Q: What does r2SCAN give for the (0 0 1) facet of barium tungsten oxide-II (terminated by O over 2 O, from the bulk band edges)?
A: The conduction band minimum below the vacuum level is 1.85 eV.

Q: What does HSE06 give for the (1 1 0) facet of defect chalcopyrite zinc gallium sulfide [#82] (terminated by half a layer of GaS$_{2}$ over ZnGaS$_{2}$, from the bulk band edges)?
A: The conduction band minimum below the vacuum level is 4.07 eV.

Task: estimate the r2SCAN result for the (1 0 1) facet of Ga$_{2}$GeS [#122] (terminated by half a layer of Ga over S, Ga and Ge, from the bulk band edges).
Answer: conduction band minimum below the vacuum level 3.84 eV

Q: What does HSE06 give for the (0001) facet of Nd$_{3}$CuSnS$_{7}$ [#173] (terminated by half a layer of S over Cu, from the bulk band edges) (remark: 4f levels left out)?
A: The conduction band minimum below the vacuum level is 2.98 eV.

Task: estimate the r2SCAN result for the (110) surface of SiO2 [Cc] (ending in O over SiO, from the bulk band edges).
Answer: conduction band minimum below the vacuum level 4.70 eV
In experiments on SiO2 (amorphous), the electron affinity is 0.9 eV (298 K).

Q: What does HSE06 give for the (1 0 0) facet of niobium(IV) oxide [#88] (terminated by O over O and Nb, from the bulk band edges)?
A: The conduction band minimum below the vacuum level is 4.35 eV.

Task: estimate the HSE06 result for the (101) surface of ZrCuSiAs-type LaZnAsO [P4/nmm] (ending in La over ZnO, from the bulk band edges).
Answer: conduction band minimum below the vacuum level 1.68 eV

Task: estimate the r2SCAN result for the (01$\bar{1}$2) facet of GaAl(BO$_{3}$)$_{2}$ [#148] (terminated by half a layer of B$_{2}$O$_{2}$ over 2 O, from the bulk band edges).
Answer: conduction band minimum below the vacuum level 2.99 eV

Task: estimate the r2SCAN result for the (1 0 1) facet of copper iron tin sulphide [#121] (terminated by half a layer of Sn over S, from the bulk band edges).
Answer: conduction band minimum below the vacuum level 4.78 eV

Q: What does r2SCAN give for the (11$\bar{2}$3) facet of huntite-type yttrium gallium borate (terminated by half a layer of O over half a layer of Ga, B, 2 O, half a layer of O, O, half a layer of B, Ga, 2 O, 2 O, B (out of BO) and 2 Ga, from the bulk band edges)?
A: The conduction band minimum below the vacuum level is 2.20 eV.

Task: estimate the r²SCAN+U result for the (3 1 1) facet of Ni$_{4}$TiGeO$_{8}$ [#216] (terminated by half a layer of Ni over 4 O and Ti, from the bulk band edges).
Answer: conduction band minimum below the vacuum level 2.79 eV

Task: estimate the HSE06 result for the (100) surface of BiMgO(AsO4) [P-1] (ending in BiO over O, from the bulk band edges).
Answer: conduction band minimum below the vacuum level 1.97 eV

Task: estimate the r²SCAN+U result for a (1 0 0)-oriented sarcopside-type nickel orthophosphate surface [#14] (outermost layer O, subsurface NiPO2, from the bulk band edges).
Answer: conduction band minimum below the vacuum level 4.33 eV

Q: What does HSE06 give for the (110) surface of Cu2MgGeSe4 [I-42m] (ending in MgGeSe2 over Se, from the bulk band edges)?
A: The conduction band minimum below the vacuum level is 4.43 eV.

Q: What does r2SCAN give for the (0 1 0) facet of AgAuS$_{4}$ [#13] (terminated by Ag over 2 S, from the bulk band edges)?
A: The conduction band minimum below the vacuum level is 4.48 eV.

Task: estimate the r²SCAN+rVV10 result for the (0 1 1) facet of C$_{10}$H$_{14}$CdN$_{4}$O$_{4}$ [#2] (terminated by H over H (out of NH$_{2}$), C, C (out of CN), C, H, N (out of CN), NH (out of NH$_{2}$), H and C, from the bulk band edges).
Answer: conduction band minimum below the vacuum level 0.57 eV